With r2SCAN meta-GGA, we obtain for Na2Cu2PoO6 (C2/m) an electron density of states mass of 0.74 m_e, an effective density of conduction states at 300 K of 1.6e+19 per cm³, a distance to the next conduction band of its spin of 0.47 eV, a hole mass of 13 m_e, a hole density of states mass of 13 m_e and an effective density of valence states at 300 K of 1.2e+21 per cm³. With r2SCAN+rVV10, we obtain for C12H18Br2N2O2 (P-1) an electron density of states mass of 11 m_e, an effective density of conduction states at 300 K of 9e+20 per cm³, a distance to the next conduction band of 0.07 eV, a hole mass of 15 m_e, a hole density of states mass of 12 m_e and an effective density of valence states at 300 K of 1.1e+21 per cm³. Calculations on RhPuF6 (R-3) with r2SCAN meta-GGA yield an electron density of states mass of 3.3 m_e, an effective density of conduction states at 300 K of 1.5e+20 per cm³, a distance to the next conduction band of its spin of 0.03 eV, a distance to the conduction bottom of the other spin of 0.25 eV, a hole density of states mass of 23 m_e and an effective density of valence states at 300 K of 2.7e+21 per cm³. With r2SCAN meta-GGA, we obtain for Cu2MgSiSeS3 (Cm) an electron density of states mass of 0.26 m_e, an effective density of conduction states at 300 K of 3.4e+18 per cm³, a distance to the next conduction band of 0.29 eV, a hole mass of 1.2 m_e, a hole density of states mass of 1.9 m_e and an effective density of valence states at 300 K of 6.8e+19 per cm³. Calculations on Sr3MnO5 (I4/mcm) with r2SCAN+U yield an electron density of states mass of 28 m_e, an effective density of conduction states at 300 K of 3.6e+21 per cm³, a distance to the next conduction band of its spin of 0.00 eV, a hole mass of 3.6 m_e, a hole density of states mass of 4.9 m_e and an effective density of valence states at 300 K of 2.7e+20 per cm³. With r2SCAN+U, we obtain for Ni2CoTi3(PO4)6 (P1) an electron density of states mass of 11 m_e, an effective density of conduction states at 300 K of 9.2e+20 per cm³, a distance to the next conduction band of its spin of 0.11 eV, a distance to the conduction bottom of the other spin of 0.00 eV, a hole density of states mass of 13 m_e and an effective density of valence states at 300 K of 1.2e+21 per cm³. Calculations on Ho2SiO4S (Pbcm) with r2SCAN meta-GGA yield an electron density of states mass of 0.69 m_e, an effective density of conduction states at 300 K of 1.4e+19 per cm³, a distance to the next conduction band of 0.17 eV, a hole mass of 0.87 m_e, a hole density of states mass of 3.4 m_e and an effective density of valence states at 300 K of 1.6e+20 per cm³. Calculations on CH7CuN9 (C2/c) with r2SCAN+rVV10 yield an electron density of states mass of 18 m_e, an effective density of conduction states at 300 K of 1.9e+21 per cm³, a distance to the next conduction band of its spin of 1.88 eV, a hole mass of 1.5 m_e, a hole density of states mass of 3.7 m_e and an effective density of valence states at 300 K of 1.8e+20 per cm³. With r2SCAN+rVV10, we obtain for TlMgSbS3 (P21/m) an electron density of states mass of 1.8 m_e, an effective density of conduction states at 300 K of 6.1e+19 per cm³, a distance to the next conduction band of 0.24 eV, a hole mass of 0.50 m_e, a hole density of states mass of 0.62 m_e and an effective density of valence states at 300 K of 1.2e+19 per cm³. Calculations on Rb2NaMg2H7 (I4/mmm) with r2SCAN meta-GGA yield an electron density of states mass of 2.3 m_e, an effective density of conduction states at 300 K of 8.6e+19 per cm³, a distance to the next conduction band of 0.37 eV, a hole mass of 1.3 m_e, a hole density of states mass of 2.5 m_e and an effective density of valence states at 300 K of 9.9e+19 per cm³. With r2SCAN meta-GGA, we obtain for bromellite (BeO) an electron density of states mass of 0.59 m_e, an effective density of conduction states at 300 K of 1.1e+19 per cm³, a distance to the next conduction band of 4.05 eV, a hole mass of 1.8 m_e, a hole density of states mass of 2.5 m_e and an effective density of valence states at 300 K of 9.8e+19 per cm³. Calculations on YbYV2O8 (I-4m2) with r2SCAN meta-GGA yield an electron density of states mass of 29 m_e, an effective density of conduction states at 300 K of 3.9e+21 per cm³, a distance to the next conduction band of its spin of 2.25 eV, a hole mass of 31 m_e, a hole density of states mass of 17 m_e and an effective density of valence states at 300 K of 1.7e+21 per cm³. With r2SCAN+rVV10, we obtain for C11H8O3 (P-1) an electron density of states mass of 5.3 m_e, an effective density of conduction states at 300 K of 3.1e+20 per cm³, a distance to the next conduction band of 0.03 eV, a hole mass of 36 m_e, a hole density of states mass of 18 m_e and an effective density of valence states at 300 K of 1.9e+21 per cm³. With r2SCAN meta-GGA, we obtain for Li6ReO6 (P-1) an electron density of states mass of 3.0 m_e, an effective density of conduction states at 300 K of 1.3e+20 per cm³, a distance to the next conduction band of its spin of 0.14 eV, a distance to the conduction bottom of the other spin of 0.35 eV, a hole mass of 3.8 m_e and a hole density of states mass of 3.2 m_e. Calculations on MgFeP4O12 (C2/c) with r2SCAN+U yield an electron density of states mass of 30 m_e, an effective density of conduction states at 300 K of 4.1e+21 per cm³, a distance to the next conduction band of its spin of 0.12 eV, a hole density of states mass of 30 m_e, an effective density of valence states at 300 K of 4.2e+21 per cm³ and a distance to the next valence band of its spin of 1.42 eV. With r2SCAN meta-GGA, we obtain for K5ReO6 (C2/m) an electron density of states mass of 3.1 m_e, an effective density of conduction states at 300 K of 1.3e+20 per cm³, a distance to the next conduction band of 0.10 eV, a hole mass of 11 m_e, a hole density of states mass of 21 m_e and an effective density of valence states at 300 K of 2.4e+21 per cm³. Calculations on FeTi3Sb2(PO4)6 (R3) with r2SCAN+U yield an electron density of states mass of 18 m_e, an effective density of conduction states at 300 K of 1.9e+21 per cm³, a distance to the next conduction band of its spin of 0.00 eV, a distance to the conduction bottom of the other spin of 0.05 eV, a hole density of states mass of 12 m_e and an effective density of valence states at 300 K of 1e+21 per cm³. With r2SCAN+rVV10, we obtain for C4H3BrClN3 (P21/c) an electron density of states mass of 7.6 m_e, an effective density of conduction states at 300 K of 5.3e+20 per cm³, a distance to the next conduction band of 0.00 eV, a hole mass of 4.1 m_e, a hole density of states mass of 4.0 m_e and an effective density of valence states at 300 K of 2e+20 per cm³. With r2SCAN+U, we obtain for CsRb2UCl6 (P21/c) an electron density of states mass of 0.34 m_e, an effective density of conduction states at 300 K of 5e+18 per cm³, a distance to the next conduction band of its spin of 0.19 eV, a distance to the conduction bottom of the other spin of 0.06 eV, a hole density of states mass of 32 m_e and an effective density of valence states at 300 K of 4.6e+21 per cm³. Calculations on Tl2PuTa3O12 (R-3m) with r2SCAN meta-GGA yield an electron density of states mass of 1.6 m_e, an effective density of conduction states at 300 K of 5.1e+19 per cm³, a distance to the next conduction band of its spin of 0.15 eV, a hole mass of 2.4 m_e, a hole density of states mass of 4.4 m_e and an effective density of valence states at 300 K of 2.3e+20 per cm³. Calculations on Li2BeGeO4 (I-4) with r2SCAN meta-GGA yield an electron density of states mass of 0.53 m_e, an effective density of conduction states at 300 K of 9.7e+18 per cm³, a distance to the next conduction band of 1.96 eV, a hole mass of 2.5 m_e, a hole density of states mass of 3.0 m_e and an effective density of valence states at 300 K of 1.3e+20 per cm³. With r2SCAN+U, we obtain for Co2CrV3(PO4)6 (P1) an electron density of states mass of 8.0 m_e, an effective density of conduction states at 300 K of 5.7e+20 per cm³, a distance to the next conduction band of its spin of 0.03 eV, a distance to the conduction bottom of the other spin of 0.99 eV, a hole mass of 11 m_e and a hole density of states mass of 7.6 m_e. With r2SCAN meta-GGA, we obtain for Rb3Cd2F7 (I4/mmm) an electron density of states mass of 0.51 m_e, an effective density of conduction states at 300 K of 9e+18 per cm³, a distance to the next conduction band of 1.32 eV, a hole mass of 1.9 m_e, a hole density of states mass of 6.8 m_e and an effective density of valence states at 300 K of 4.4e+20 per cm³. Calculations on KNaAmTaO5 (P4/nmm) with r2SCAN meta-GGA yield an electron density of states mass of 8.3 m_e, an effective density of conduction states at 300 K of 6e+20 per cm³, a distance to the next conduction band of its spin of 1.73 eV, a hole mass of 18 m_e, a hole density of states mass of 19 m_e and an effective density of valence states at 300 K of 2.1e+21 per cm³.